Calculations on an O atom (bonded to 1 Ga and 2 Zn; 3.45 Å from the defect) at an O vacancy holding two H (charge +2; as one H on metal and a hydroxyl; the missing O was bonded to 1 In, 1 Ga and 1 Zn; nearest metals In at 2.0 Å, Ga at 2.0 Å, Zn at 2.5 Å, Zn at 2.9 Å and Ga at 2.9 Å) in a-InGaZnO4 cooled at a rate of 3 × 10¹² K/s with LAK on r2SCAN geometries (remark: such values missed their lab check; a learned potential made the glass) yield an oxygen-17 quadrupolar coupling C_Q of 3.67 MHz.
Calculations on the reaction Si-C + NH3 → Si-NH2 + H-C of one molecule with one Si-C bond in amorphous hydrogenated silicon carbonitride (a-SiCN:H) containing 39 at.% hydrogen (Si36N22C28H54 model) (reaction at one 1.89 Å bond selected for a low product state, where the attacked Si has 1 H, 1 N and 2 C ligands and the departing C binds 1 H and 3 Si at 90°, 110° and 146° to that bond) with r2SCAN+rVV10 (remark: this method missed its lab check on reaction energies; the glass is a bond-switching model) yield a Δ_rE relative to the infinitely separated molecule and glass, negative if exoergic of -1.58 eV.
With r2SCAN on HSE06 geometries, we obtain for Ti on Si's site in diamond cubic Si (Fd-3m) (charge -1, spin 1/2, about D2d symmetry, nucleus: Si with 4 Si at 2.35 to 2.36 Å, 7.71 Å from the atom with the most spin, mean of 4 alike) (remark: sensitive to the k-mesh) a ∫(ρ↑ − ρ↓) dV over the atom's Voronoi cell of -0.001 electrons.
Calculations on AlMe3 adsorbed on bare β-Si3N4(10-10) (coverage 0.76 per nm², reacted: split into AlCH3 (on N) and 2 × CH3 (on Si), 2 Al-C bonds opened) with r2SCAN+rVV10 (remark: not checked against measurements; counts from the monomer, though the vapour can be largely dimers) yield a reactive adsorption energy E_ads vs. gas-phase adsorbate (more negative = stronger binding) of -8.30 eV.
With r2SCAN+rVV10, we obtain for bis(acetylacetonato)dicarbonylruthenium adsorbed on a full inhibitor layer of (dimethylamino)trimethylsilane (bound by SiMe3(NMe2) + H* → SiC3H9* + C2H7N; 2.8 per nm²) on a-SiO2 (4.1 OH/nm²) (simulation cell cross-section 1.45 nm²) (remark: not checked against measurements; one patch of a glass that a learned potential made; the slab has a lower form) a molecular adsorption energy (negative if bound) of -0.81 eV.
With r2SCAN+rVV10 on rescaled rev-vdW-DF2 geometries, we obtain for inward hopping of S at the Rh (111) facet (S at 1.8 at./nm², from its strongest binding site on the surface to its strongest within 2.15 Å below it) (remark: not checked against measurements; the slab may have a lower magnetic state; the saddle leads to a state with a displaced host atom) a zero-point-exclusive overall barrier height of 2.69 eV.
With ωB97X-D3(BJ), we obtain for gaseous PtF⁺ (triplet, cation of: platinum monofluoride) (remark: a ground state's spin is unsure) a stockholder (Hirshfeld) charge on Pt of 1.08 e, a stockholder (Hirshfeld) charge on F of -0.08 e, a Hirshfeld atomic spin population of platinum of 1.64 and a Hirshfeld atomic spin population of fluorine of 0.36.
Calculations on the Langmuir–Hinshelwood step HI* + Cl* → HCl* + I* on the (110) surface of Mo precovered with 8.9 Cl per nm² (cell cross-section 1.12 nm^2) with harmonic transition-state theory on RPBE//rev-vdW-DF2 yield a log₁₀(k_1/s⁻¹), forward step, per site with θ = 1 for each adsorbed reactant, T = 200 °C of 2.5, a log₁₀(k_1/s⁻¹), forward step, per site with θ = 1 for each adsorbed reactant, T = 300 °C of 4.1 and a log₁₀(k_1/s⁻¹), forward step, per site with θ = 1 for each adsorbed reactant, T = 400 °C of 5.3.